Compound, Case, Theory, Remark, "Transition state energy (ETS) with respect to the isolated neutral DB, gaseous H2 and a hole at the GaN valence band edge [eV]"
near-interface N dangling bond back-bonded to three Ga atoms in Al2O3/GaN(0001), "1.0 Å into the GaN from interface 2, the N face, (000-1), of GaN against Al2O3, total charge +1, reaction: among the atoms of N-H + H on an anion, a step that breaks N-H, O-H, Al-O, Al-O and Al-O and forms N-H, O-Al and O-H", HSE06, "one path at one site in one model; a more direct path may be much lower; more than one step, with one saddle converged; not checked against measurements", -2.65